Computed values

| Formula | Space group | Case | expt. | Theory | Remark | Result |
|---|---|---|---|---|---|---|
| SrCa3Y2Hf8Cu3Te6 | I4/mmm | compare: mixture | - | RPBE | - | V0 (RPBE) 26.78 A^3/atom; RPBE enthalpy of formation ΔHf at 0 K -0.824 eV per atom |
| Ru2ZrAl | P4/mmm | (112) face | - | r²SCAN | - | surface energy 2.5 J/m2 |
| RbBa4TaNb12O22 | I4mm | - | - | r²SCAN | - | calculated density 6.90 g/cm³; signed distance to the hull of all other phases (positive above) 32 meV per atom; atomisation energy per atom 6.61 eV per atom; density of states at the Fermi energy 0.22 per eV per atom |
| PbHf2O6 | Pbcn | - | - | HSE | - | theoretical band gap 3.7 eV |
| MgNb2O4 | Pnnm | - | - | HSE | - | theoretical band gap 2.2 eV |
| (NO)2(S2O7) | C2/c | - | (NO)2(S2O7) (phase not stated): density = 2.14 g/cm³ | r2SCAN+rVV10 | - | calculated density 2.43 g/cm³; signed distance to the hull of all other phases (positive above) 13 meV per atom; atomisation energy per atom 4.00 eV per atom |
| Si31C | I-43m | - | - | r²SCAN | - | average volume per atom 19 A^3/atom |
| NiZnP | F-43m | - | - | r²SCAN | - | average volume per atom 13 A^3/atom |
| La2Hf2O7 pyrochlore | - | Cu_i defect | - | r2SCAN, against HSE06's band edges | - | defect donor level below the conduction band edge 1.42 eV; defect acceptor level above the valence band edge 4.57 eV; trap depth of the deepest defect level, relative to the nearest band edge 1.80 eV |
| HgInAsSe | R3m | neutral Se vacancy, Se-rich | - | r2SCAN+rVV10 | - | E_form 1.9 eV |
| Sr2Sc7Hf2In3C3O2 | P4mm | - | - | GGA-PBEsol | - | formation energy per atom -1.1 eV per atom |
| Ho2MgGeO6 | P21/c | (11-2) face, against: GaAs | - | r²SCAN | 4f levels left out | semilocal ionization energy 7.40 eV; CBM depth below vacuum (semi-local functional) 1.70 eV |
| Ni5BeB2 | I4/mcm | - | - | r²SCAN | - | bulk modulus 230 GPa |
| LiTl3Ag2Mg2Hg2S10 | C222 | - | - | r²SCAN | - | formation energy per atom -0.6 eV per atom |
| Sr5Sn2P6 | Pbam | - | - | r²SCAN | - | G-modulus 28 GPa; modulus of elasticity 71 GPa |
| Pa3BrO8 | C2/m | - | - | HSE | - | theoretical band gap 1.9 eV |